DFT results

Formula, Symmetry, System, Theory, Remark, "Local magnetic moment of the Ti defect atom, positive when parallel to the cell's total moment [Bohr magnetons]"
AlNi, Pm-3m, Ti-for-Ni substitution (TiNi), PBEsol, it's magnetic in only some functionals, 0.00
IrAl, Pm-3m, Ti on Ir's site, PBEsol, -, 1.23